Relaxed structures from a DFT study of these cases:
- a 2-atom Au cluster on bare rutile TiO2(110)
- a single Au adatom on bare rutile TiO2(110)
- a 3-atom Au cluster on bare rutile TiO2(110)
- a 4-atom Au cluster on bare rutile TiO2(110)
- a 5-atom Au cluster on bare rutile TiO2(110)
- a 6-atom Au cluster on bare rutile TiO2(110)

They can include metastable forms and reference structures, such as a clean host or a free molecule. Learned potentials proposed many of the starting structures, and made any amorphous part.

A slab (Au6H12O78Ti36), relaxed in rev-vdW-DF2 with the first 54 atoms held:
132
Lattice="10.9719 0 0 3.3121 10.4601 0 0 0 28.6" pbc="T T F"
H 0.693 0.504 2
H 3.074 2.247 2
H 5.455 3.991 2
H 7.836 5.734 2
H 10.216 7.477 2
H 12.597 9.221 2
H 6.2 1.511 2.433
O 2.484 1.582 2.391
O 4.865 3.325 2.391
H 8.581 3.255 2.433
H 10.962 4.998 2.433
O 7.245 5.068 2.391
H 2.371 6.741 2.433
O 9.626 6.812 2.391
H 4.751 8.485 2.433
O 12.007 8.555 2.391
H 7.132 10.228 2.433
O 3.415 10.298 2.391
O 6.676 0.872 3.001
O 9.057 2.615 3.001
O 11.438 4.358 3.001
O 2.846 6.102 3.001
O 5.227 7.845 3.001
O 7.608 9.588 3.001
Ti 0 0 4.27
Ti 5.486 0 4.27
O 9.032 0.152 4.27
O 4.321 1.591 4.27
Ti 2.381 1.743 4.27
Ti 7.867 1.743 4.27
O 11.413 1.895 4.27
O 6.701 3.335 4.27
Ti 4.761 3.487 4.27
Ti 10.247 3.487 4.27
O 2.821 3.639 4.27
O 9.082 5.078 4.27
Ti 1.656 5.23 4.27
Ti 7.142 5.23 4.27
O 5.202 5.382 4.27
O 11.463 6.822 4.27
Ti 4.037 6.973 4.27
Ti 9.523 6.973 4.27
O 7.583 7.125 4.27
O 2.871 8.565 4.27
Ti 6.417 8.717 4.27
Ti 11.903 8.717 4.27
O 9.964 8.869 4.27
O 5.252 10.308 4.27
O 6.676 0.872 5.538
O 9.057 2.615 5.538
O 11.438 4.358 5.538
O 2.846 6.102 5.538
O 5.227 7.845 5.538
O 7.608 9.588 5.538
O 2.422 1.747 6.315
O 4.777 3.473 6.333
O 7.148 5.207 6.321
O 9.548 6.965 6.314
O 11.924 8.705 6.319
O 3.329 10.445 6.306
Ti 8.344 6.088 7.441
Ti 1.225 0.876 7.462
Ti 5.932 4.326 7.533
O 7.191 7.668 7.548
Ti 10.756 7.855 7.509
Ti 13.12 9.588 7.512
O 8.642 0.701 7.575
O 4.745 1.019 7.593
O 11.018 2.447 7.569
Ti 3.598 2.611 7.564
O 7.124 2.767 7.569
O 2.424 4.189 7.581
O 9.501 4.514 7.56
O 4.808 5.929 7.557
O 11.886 6.257 7.577
O 3.297 8 7.588
O 9.573 9.416 7.563
O 5.679 9.738 7.582
Ti 6.694 0.867 7.692
Ti 9.069 2.615 7.684
Ti 11.453 4.354 7.675
Ti 2.864 6.094 7.692
Ti 5.248 7.833 7.684
Ti 7.628 9.574 7.675
O 0.024 0.002 8.825
O 2.396 1.738 8.849
O 4.795 3.494 8.915
O 7.161 5.227 8.886
O 9.518 6.954 8.863
O 11.9 8.698 8.878
O 6.697 0.879 9.569
O 9.029 2.652 9.565
O 11.42 4.381 9.562
O 2.888 6.082 9.569
O 5.282 7.77 9.564
O 7.653 9.526 9.562
Ti 3.34 10.456 10.65
Ti 2.383 1.719 10.702
Ti 7.156 5.216 10.677
Ti 9.544 6.965 10.653
Ti 11.94 8.719 10.749
O 9.078 0.132 10.812
O 11.452 1.883 10.814
Ti 4.747 3.452 10.843
O 2.891 8.582 10.806
O 5.277 10.316 10.806
O 4.337 1.586 10.874
O 2.845 3.623 10.88
O 11.434 6.821 10.948
Ti 7.887 1.77 10.985
Ti 10.285 3.523 11.011
O 9.064 5.094 11.039
Ti 1.672 5.222 11.017
Ti 4.091 6.952 10.984
O 7.617 7.071 11.045
Ti 6.488 8.709 11.011
O 9.979 8.808 10.956
Ti 8.82 10.446 11.017
O 6.716 3.362 11.051
O 5.256 5.355 11.057
O 11.48 4.331 12.119
O 7.616 9.607 12.118
O 6.755 0.808 12.155
O 9.14 2.526 12.161
O 2.831 6.167 12.155
O 5.19 7.92 12.16
Au 10.401 1.14 13.468
Au 12.908 7.852 13.463
Au 4.253 9.538 13.461
Au 11.405 9.908 13.469
Au 2.148 1.547 13.557
Au 4.265 3.092 13.57

A slab (Au6H12O78Ti36), relaxed in PBEsol with the first 54 atoms held:
132
Lattice="10.9719 0 0 3.3121 10.4601 0 0 0 28.6" pbc="T T F"
H 0.693 0.504 2
H 3.074 2.247 2
H 5.455 3.991 2
H 7.836 5.734 2
H 10.216 7.477 2
H 12.597 9.221 2
H 6.2 1.511 2.433
O 2.484 1.582 2.391
O 4.865 3.325 2.391
H 8.581 3.255 2.433
H 10.962 4.998 2.433
O 7.245 5.068 2.391
H 2.371 6.741 2.433
O 9.626 6.812 2.391
H 4.751 8.485 2.433
O 12.007 8.555 2.391
H 7.132 10.228 2.433
O 3.415 10.298 2.391
O 6.676 0.872 3.001
O 9.057 2.615 3.001
O 11.438 4.358 3.001
O 2.846 6.102 3.001
O 5.227 7.845 3.001
O 7.608 9.588 3.001
Ti 0 0 4.27
Ti 5.486 0 4.27
O 9.032 0.152 4.27
O 4.321 1.591 4.27
Ti 2.381 1.743 4.27
Ti 7.867 1.743 4.27
O 11.413 1.895 4.27
O 6.701 3.335 4.27
Ti 4.761 3.487 4.27
Ti 10.247 3.487 4.27
O 2.821 3.639 4.27
O 9.082 5.078 4.27
Ti 1.656 5.23 4.27
Ti 7.142 5.23 4.27
O 5.202 5.382 4.27
O 11.463 6.822 4.27
Ti 4.037 6.973 4.27
Ti 9.523 6.973 4.27
O 7.583 7.125 4.27
O 2.871 8.565 4.27
Ti 6.417 8.717 4.27
Ti 11.903 8.717 4.27
O 9.964 8.869 4.27
O 5.252 10.308 4.27
O 6.676 0.872 5.538
O 9.057 2.615 5.538
O 11.438 4.358 5.538
O 2.846 6.102 5.538
O 5.227 7.845 5.538
O 7.608 9.588 5.538
O 2.416 1.714 6.311
O 4.788 3.458 6.311
O 7.168 5.198 6.308
O 9.555 6.946 6.302
O 11.943 8.695 6.307
O 3.348 10.438 6.311
Ti 10.796 7.774 7.45
O 8.648 0.694 7.523
Ti 1.27 0.792 7.497
O 11.019 2.437 7.534
Ti 3.642 2.53 7.498
O 2.435 4.186 7.534
Ti 6.001 4.259 7.489
O 4.812 5.92 7.523
Ti 8.397 6.013 7.451
O 7.198 7.658 7.509
O 9.583 9.403 7.509
Ti 13.193 9.525 7.49
O 4.749 1.013 7.588
O 7.129 2.756 7.574
O 9.51 4.504 7.568
O 11.892 6.248 7.568
O 3.306 7.991 7.574
Ti 7.674 9.508 7.647
O 5.686 9.733 7.588
Ti 6.743 0.799 7.663
Ti 9.118 2.545 7.667
Ti 11.498 4.289 7.675
Ti 2.903 6.032 7.666
Ti 5.289 7.765 7.662
O 2.361 1.785 8.819
O 7.16 5.239 8.838
O 9.538 6.967 8.842
O 11.904 8.713 8.838
O 4.788 3.506 8.854
O 14.272 10.451 8.854
O 6.76 0.776 9.517
O 9.099 2.563 9.53
O 11.479 4.314 9.529
O 2.895 6.055 9.53
O 5.304 7.744 9.518
O 7.703 9.47 9.504
Ti 2.433 1.686 10.644
Ti 7.17 5.195 10.628
Ti 9.562 6.932 10.63
Ti 11.941 8.688 10.628
O 4.346 1.55 10.664
Ti 4.785 3.436 10.71
O 5.296 10.281 10.664
Ti 3.366 10.431 10.71
O 6.752 3.354 10.893
O 2.849 8.531 10.894
Ti 6.466 8.644 10.925
Ti 8.863 10.4 10.926
O 9.08 0.066 11.006
Ti 7.942 1.717 10.981
O 11.478 1.807 10.962
Ti 10.291 3.454 10.999
O 2.898 3.558 10.962
O 9.091 5.087 10.95
Ti 1.685 5.187 10.999
O 5.281 5.319 11.006
O 11.463 6.825 10.95
Ti 4.05 6.903 10.981
O 7.65 7.062 11.017
O 10.016 8.794 11.017
O 7.572 9.649 12.042
O 6.628 0.941 12.066
O 9.093 2.584 12.07
O 11.468 4.329 12.068
O 2.877 6.066 12.071
O 5.187 7.92 12.066
Au 3.114 0.754 13.347
Au 5.239 2.376 13.308
Au 4.237 9.679 13.308
Au 0.769 1.559 14.388
Au 3.056 3.232 14.389
Au 11.784 3.899 15.47

A slab (Au6H12O78Ti36), relaxed in rev-vdW-DF2 with the first 54 atoms held:
132
Lattice="10.9719 0 0 3.3121 10.4601 0 0 0 28.6" pbc="T T F"
H 0.693 0.504 2
H 3.074 2.247 2
H 5.455 3.991 2
H 7.836 5.734 2
H 10.216 7.477 2
H 12.597 9.221 2
H 6.2 1.511 2.433
O 2.484 1.582 2.391
O 4.865 3.325 2.391
H 8.581 3.255 2.433
H 10.962 4.998 2.433
O 7.245 5.068 2.391
H 2.371 6.741 2.433
O 9.626 6.812 2.391
H 4.751 8.485 2.433
O 12.007 8.555 2.391
H 7.132 10.228 2.433
O 3.415 10.298 2.391
O 6.676 0.872 3.001
O 9.057 2.615 3.001
O 11.438 4.358 3.001
O 2.846 6.102 3.001
O 5.227 7.845 3.001
O 7.608 9.588 3.001
Ti 0 0 4.27
Ti 5.486 0 4.27
O 9.032 0.152 4.27
O 4.321 1.591 4.27
Ti 2.381 1.743 4.27
Ti 7.867 1.743 4.27
O 11.413 1.895 4.27
O 6.701 3.335 4.27
Ti 4.761 3.487 4.27
Ti 10.247 3.487 4.27
O 2.821 3.639 4.27
O 9.082 5.078 4.27
Ti 1.656 5.23 4.27
Ti 7.142 5.23 4.27
O 5.202 5.382 4.27
O 11.463 6.822 4.27
Ti 4.037 6.973 4.27
Ti 9.523 6.973 4.27
O 7.583 7.125 4.27
O 2.871 8.565 4.27
Ti 6.417 8.717 4.27
Ti 11.903 8.717 4.27
O 9.964 8.869 4.27
O 5.252 10.308 4.27
O 6.676 0.872 5.538
O 9.057 2.615 5.538
O 11.438 4.358 5.538
O 2.846 6.102 5.538
O 5.227 7.845 5.538
O 7.608 9.588 5.538
O 2.415 1.714 6.325
O 4.791 3.456 6.325
O 7.171 5.194 6.322
O 9.558 6.941 6.317
O 11.944 8.69 6.322
O 3.348 10.434 6.325
O 8.65 0.689 7.542
Ti 1.242 0.829 7.515
Ti 3.614 2.567 7.516
Ti 5.975 4.297 7.51
O 4.816 5.916 7.542
Ti 8.37 6.049 7.473
O 7.201 7.654 7.528
Ti 10.768 7.81 7.472
O 9.585 9.4 7.528
Ti 13.164 9.561 7.511
O 4.748 1.014 7.618
O 11.023 2.433 7.553
O 7.129 2.757 7.608
O 2.438 4.181 7.553
O 9.509 4.503 7.602
O 11.892 6.248 7.602
O 3.304 7.991 7.608
O 5.684 9.734 7.618
Ti 6.723 0.826 7.698
Ti 9.099 2.57 7.702
Ti 11.478 4.315 7.708
Ti 2.884 6.058 7.702
Ti 5.269 7.792 7.697
Ti 7.653 9.536 7.682
O 2.365 1.779 8.856
O 4.784 3.507 8.888
O 7.158 5.241 8.876
O 9.536 6.968 8.881
O 11.902 8.714 8.876
O 14.271 10.455 8.889
O 7.705 9.467 9.546
O 6.761 0.772 9.559
O 9.103 2.553 9.574
O 11.483 4.307 9.571
O 2.903 6.047 9.574
O 5.308 7.742 9.559
O 4.353 1.544 10.732
Ti 2.438 1.678 10.685
Ti 4.79 3.429 10.749
Ti 7.176 5.186 10.673
Ti 9.567 6.925 10.676
Ti 11.947 8.68 10.673
O 5.298 10.271 10.732
Ti 3.37 10.424 10.749
O 6.755 3.341 10.936
O 2.861 8.523 10.937
Ti 7.942 1.705 11.045
O 11.483 1.804 11.017
O 2.898 3.552 11.017
O 9.097 5.075 10.994
O 11.472 6.814 10.994
Ti 4.059 6.897 11.044
Ti 6.471 8.637 10.991
Ti 8.866 10.391 10.991
O 9.085 0.059 11.064
Ti 10.294 3.444 11.056
Ti 1.692 5.179 11.056
O 5.285 5.312 11.064
O 7.655 7.053 11.077
O 10.022 8.786 11.077
O 6.634 0.928 12.134
O 9.095 2.578 12.145
O 11.473 4.321 12.136
O 2.88 6.061 12.145
O 5.197 7.91 12.134
O 7.573 9.646 12.111
Au 5.207 2.469 13.435
Au 4.157 9.737 13.435
Au 3.053 0.835 13.47
Au 0.648 1.672 14.458
Au 2.984 3.38 14.458
Au 11.654 4.077 15.476
